{"compound": "Si(111) slab with Br surface coverage of 15.6 atoms per square nanometre, built from the bare (2×2) surface with adatoms and rest atoms", "system": "cell area 1.53 nm²", "method": "r2SCAN+rVV10", "remark": "a rebuilt layer, which a real surface needn't reach", "number of broken back bonds in the cell": 15}